Calculated properties

MACE-MPA-0 (machine-learned potential) gives the (010) ordered Mg$_{0.5}$Zn$_{0.5}$O surface [Pmc2$_{1}$, orthorhombic] (22.4 Å film) a surface energy γ of 1.22 J m⁻².